DFT results

## MoNi5Al6 (P4/mmm)
r2SCAN results
ρ: 6.21 g/cm3
signed distance to the hull of all other phases (positive above): 44 meV per atom
cohesive energy: 4.78 eV/atom
DOS(E_F): 0.36 per eV per atom

## Zr2SnB2 (R-3m)
r2SCAN results
ρ: 7.04 g/cm3
signed distance to the hull of all other phases (positive above): 79 meV per atom
cohesive energy: 6.20 eV/atom
DOS(E_F): 0.32 per eV per atom

## Pd3Sb (Cmcm), spin-restricted
r2SCAN results
ρ: 11.14 g/cm3
DOS(E_F): 0.524 per eV per atom

## LaTiN2 (R-3m)
r2SCAN+rVV10 results
ρ: 6.94 g/cm3
signed distance to the hull of all other phases (positive above): 175 meV per atom
cohesive energy: 6.31 eV/atom
DOS(E_F): 0.30 per eV per atom

## Li2Zn2O3 (C2/m)
r2SCAN results
ρ: 3.87 g/cm3
signed distance to the hull of all other phases (positive above): 96 meV per atom
cohesive energy: 3.79 eV/atom

## K5V3F20 (C2/m)
r2SCAN+rVV10 results
ρ: 2.93 g/cm3
signed distance to the hull of all other phases (positive above): 35 meV per atom
cohesive energy: 4.39 eV/atom

## Zr6TcAs2 (P-62m)
r2SCAN results
ρ: 7.35 g/cm3
cohesive energy: 5.88 eV/atom
DOS(E_F): 0.943 per eV per atom

## SrMgH4 (Cmc21)
r2SCAN+rVV10 results
ρ: 2.62 g/cm3
signed distance to the hull of all other phases (positive above): -4 meV per atom
cohesive energy: 2.69 eV/atom

## NH4GeBr3 (R3)
r2SCAN+rVV10 results
ρ: 3.12 g/cm3
signed distance to the hull of all other phases (positive above): 7 meV per atom
cohesive energy: 3.10 eV/atom

## NbGeSb (P4/nmm)
r2SCAN results
ρ: 8.30 g/cm3
signed distance to the hull of all other phases (positive above): -47 meV per atom
cohesive energy: 4.64 eV/atom
DOS(E_F): 0.23 per eV per atom

## Mo2PH (P63/mmc)
r2SCAN results
ρ: 8.10 g/cm3
signed distance to the hull of all other phases (positive above): -31 meV per atom
cohesive energy: 4.63 eV/atom
DOS(E_F): 0.29 per eV per atom

## Na4H(OH)3 (P1)
r2SCAN+rVV10 results
ρ: 2.10 g/cm3
signed distance to the hull of all other phases (positive above): 9 meV per atom
cohesive energy: 3.29 eV/atom

## Ti9Rh7 (Cm)
r2SCAN results
ρ: 7.82 g/cm3
cohesive energy: 5.73 eV/atom
DOS(E_F): 0.473 per eV per atom

## Ba2PtS3 (Immm)
r2SCAN+rVV10 results
ρ: 5.88 g/cm3
signed distance to the hull of all other phases (positive above): 90 meV per atom
cohesive energy: 5.02 eV/atom

## CuScS2 (P3m1)
r2SCAN results
ρ: 3.96 g/cm3
cohesive energy: 4.95 eV/atom

## ScAs (P63/mmc)
r2SCAN results
ρ: 4.77 g/cm3
signed distance to the hull of all other phases (positive above): 40 meV per atom
DOS(E_F): 0.11 per eV per atom

## ZrCuSi (I4/mmm)
r2SCAN results
ρ: 6.49 g/cm3
signed distance to the hull of all other phases (positive above): 5 meV per atom
cohesive energy: 5.45 eV/atom
DOS(E_F): 0.31 per eV per atom

## Cs2PoSe3 (Cm)
r2SCAN+rVV10 results
ρ: 5.29 g/cm3
signed distance to the hull of all other phases (positive above): 7 meV per atom
cohesive energy: 2.88 eV/atom

## Ba2PdBi4 (Amm2)
r2SCAN results
ρ: 8.47 g/cm3
signed distance to the hull of all other phases (positive above): 27 meV per atom
cohesive energy: 3.22 eV/atom
DOS(E_F): 0.44 per eV per atom

## KNaH2 (R-3m)
r2SCAN results
ρ: 1.48 g/cm3
signed distance to the hull of all other phases (positive above): 36 meV per atom

## ScZrPCl2 (P3m1)
r2SCAN+rVV10 results
ρ: 3.73 g/cm3
signed distance to the hull of all other phases (positive above): 65 meV per atom
cohesive energy: 5.26 eV/atom
DOS(E_F): 0.41 per eV per atom

## LaPd2Al2 (P4/nmm)
r2SCAN results
ρ: 6.83 g/cm3
signed distance to the hull of all other phases (positive above): 0 meV per atom
cohesive energy: 4.75 eV/atom
DOS(E_F): 0.71 per eV per atom

## Ca2AgGa (Fm-3m)
PBE results
ρ: 4.23 g/cm3
signed distance to the hull of all other phases (positive above): 35 meV per atom
cohesive energy: 2.61 eV/atom
DOS(E_F): 0.65 per eV per atom

## RbTaB2O6 (Pmn21)
r2SCAN results
ρ: 4.56 g/cm3
cohesive energy: 6.59 eV/atom

## B2 TiPt
r2SCAN results
ρ: 12.77 g/cm3
signed distance to the hull of all other phases (positive above): 171 meV per atom
cohesive energy: 6.02 eV/atom
DOS(E_F): 1.24 per eV per atom

## CaPtSi (Pnma)
r2SCAN results
ρ: 7.83 g/cm3
signed distance to the hull of all other phases (positive above): 61 meV per atom
cohesive energy: 5.15 eV/atom
DOS(E_F): 0.44 per eV per atom

## ScIr2B2 (P31)
r2SCAN results
ρ: 12.58 g/cm3
signed distance to the hull of all other phases (positive above): 162 meV per atom
cohesive energy: 6.78 eV/atom
DOS(E_F): 0.48 per eV per atom

## RbCdF3 (Pm-3m)
r2SCAN+rVV10 results
ρ: 5.00 g/cm3
signed distance to the hull of all other phases (positive above): -12 meV per atom
cohesive energy: 3.71 eV/atom
experiment: density = 4.971 g/cm³ (perovskite (cubic), 298 K, X-ray)

## Bi2AlSe4Br (C2/m)
r2SCAN+D4 results
ρ: 6.62 g/cm3
signed distance to the hull of all other phases (positive above): 22 meV per atom

## GeICl (Pmmn)
rev-vdW-DF2 results
ρ: 4.18 g/cm3

## Ca2PI (R-3m)
r2SCAN+rVV10 results
ρ: 3.38 g/cm3
signed distance to the hull of all other phases (positive above): -67 meV per atom
cohesive energy: 4.00 eV/atom

## CeOsSi (I41md)
PBE results
ρ: 9.65 g/cm3
signed distance to the hull of all other phases (positive above): 112 meV per atom
cohesive energy: 6.29 eV/atom
DOS(E_F): 1.23 per eV per atom